DFT results

Compound, Symmetry, Case, Method, Remark, Result, lab value
LaOH, R-3m, "chlorine-on-oxygen substitution, 1 out of 8", HSE06, -, calculated largest energy gap near the Fermi level 2.537 eV; calculated ε(lowest unoccupied) − ε(highest occupied) 1.018 eV; total spin magnetic moment of the cell 1 μ_B; maximum atom-resolved spin moment 0.051 μ_B, -
GaAl3As4, Cm, "germanium-on-gallium substitution (site 1 of 2), 1 out of 4", HSE06, doubtful, calculated largest energy gap near the Fermi level 1.038 eV; total spin magnetic moment of the cell 0.000 μ_B; maximum atom-resolved spin moment 0.000 μ_B, "undoped Ga0.25Al0.75As (alloy, F-43m): band gap = 2.0 eV (300 K, indirect, Schottky barrier photoresponse)"
AgTe3I, Pmna, "selenium-on-tellurium substitution (3-fold site), 1 out of 24", DD-RSH-CAM, -, calculated largest energy gap near the Fermi level 1.855 eV; calculated ε(lowest unoccupied) − ε(highest occupied) 1.855 eV, -
Cs2S, Pnma, -, WC, -, calculated largest energy gap near the Fermi level 2.107 eV; calculated ε(lowest unoccupied) − ε(highest occupied) 2.107 eV, -